Computed values

compound, case, theory, remark, result
thermal atomic layer deposition of WSi2 from WOF4 followed by SiH3CH3 on the Si-terminated (112) surface of tetragonal WSi2, "doses: 10 Pa for 2 s then 100 Pa for 10 s, with 5 s purges", a mean-field microkinetic model on r2SCAN+rVV10//rev-vdW-DF2 (worse than guessing on published processes), "this model missed its lab check; some by-products' volatility is assumed; saturation is unsure, as dense layers rebuild the surface; no growth of WSi2, with solid C favoured; that may be false, as this functional puts deposition too far uphill; not yet steady", net areal density of Si atoms added per cycle at 300 °C 0.0092 atoms/nm²; net areal density of W atoms added per cycle at 300 °C 0.00 atoms/nm²
"thermal ALD of TiSi2 on Si-terminated C54-TiSi2(111) from TiCpCl3, then Si2Cl6, then H2", "doses: 10 Pa for 2 s then 100 Pa for 10 s then 100 Pa for 10 s, with 5 s purges", a mean-field microkinetic model on r2SCAN+rVV10//rev-vdW-DF2 (worse than guessing on published processes), "this model missed its lab check; the model has no sink for the precursor's carbon, so any that stays limits growth; saturation is unsure, as dense layers rebuild the surface; no growth of TiSi2, with solid SiC favoured; that may be false, as this functional puts deposition too far uphill", net areal density of Si atoms added per cycle at 200 °C 0.00 atoms/nm²; net areal density of Ti atoms added per cycle at 200 °C 0.00 atoms/nm²; net areal density of Si atoms added per cycle at 300 °C 0.00 atoms/nm²; net areal density of Ti atoms added per cycle at 300 °C 0.00 atoms/nm²